Compound; Symmetry; Case; Functional; Remark; Result; lab value
tetragonal Be2Ta3; P4/mbm; -; PBEsol; without LO-TO splitting; highest optical phonon frequency at Γ 676 cm-1; -
tetragonal ordered Hf0.5Zr0.5O2; P-4m2; at 10 GPa; HSE06; -; calculated energy gap 5.63 eV; -
monoclinic AlNbO4; -; -; LDA; -; volume per atom 11.4 A^3/atom; -
Pd5Cd; Cmmm; -; PBEsol; -; Debye temperature derived from elastic moduli 294.7 K; -
tetragonal BrClF2KTi; I4/mmm; -; r2SCAN; -; volume per atom 22.0 A^3/atom; -
tetragonal Ag3AuTi2; P4mm; -; PBEsol; -; softest optical mode frequency at q = 0 (negative if unstable) 78.84 cm-1; -
orthorhombic BPd2; Pnnm; -1% axial strain in the [001] direction; r2SCAN; -; "longest Pd–X distance (X = first-shell neighbor) 2.141 Å; average lateral strain 0.342 %"; -
hexagonal RbS4TlY2; P-6m2; -; PBEsol+SOC; -; "C13 29.26 GPa; C33 87.29 GPa; C44 26.12 GPa; Poisson's ratio νH in the Hill approximation 0.262; longitudinal acoustic velocity (polycrystalline average) 4.203 km/s; isotropic aggregate VS 2.386 km/s"; -
monoclinic CaHf3O8Sr; Cm; -; vdW-DF-cx; doubtful; reciprocal of the direction-averaged inverse hole effective mass 2.369 m_e; -
rhombohedral Al2CuRu; R3m; at the lattice parameters of AgCuAl2; r2SCAN; doubtful; average Fermi velocity 4.971 10⁵ m/s; -
hexagonal AsCu2Te; P-6m2; -; AM05; -; volume per atom 17.6 A^3/atom; -
trigonal Ir3Mg2Sb; P-3m1; -; PBEsol; -; "C44 50.42 GPa; ħω_p (directional average) 3.280 eV; intraband plasma frequency ωp (E ∥ ab) 3.076 eV; intraband plasma frequency ωp (E ∥ c) 3.653 eV; (ρλ)_avg over directions 25.49 10⁻¹⁶ Ω m²; product of resistivity and electron mean free path in the ab plane 27.41 10⁻¹⁶ Ω m²"; -
Ir3Ga2Al; P4/mmm; -; PET-OMAD-S (machine-learned potential); -; B0 224 GPa; -
OII-HfO2; -; -1% axial strain in the [010] direction; r2SCAN; -; static dielectric constant κ 25.9; HfO2 (phase not stated): static permittivity 25 (gate dielectric)
NaGdSe2; R-3m; -; WC; -; largest single-site spin moment (m_max) 6.924 μ_B; -
rhombohedral SeSn3Te5; R3; -; rev-vdW-DF2; doubtful: it includes the strain energy of another functional's geometry; E_f -0.15 eV/atom; -